Calculated properties

## HfZrO4 (Cmmm)
optB88-vdW results
remark: doubtful: it includes the strain energy of another functional's geometry
relative energy E_rel (reference: Pmmn structure): 12.89 meV atom⁻¹

## Ta2O5 (No. 55)
TPSS results
remark: doubtful: it includes the strain energy of another functional's geometry
relative energy E_rel (reference: Pmmn structure): 78.81 meV atom⁻¹

## MgZnO2 (No. 156)
GGA-PBE results
relative energy E_rel (reference: Pmmn structure): -39.38 meV atom⁻¹